DFT results

Task: estimate the r2SCAN meta-GGA result for Mg2CdZn2Se5 (I-4m2).
Answer: lattice thermal conductivity along the most conductive direction at 300 K (BTE, r2SCAN) 8.47 W/mK

Task: estimate the r2SCAN meta-GGA result for LuInO3 (P63cm).
Answer: lattice thermal conductivity along the most conductive direction at 300 K (BTE, r2SCAN) 10.71 W/mK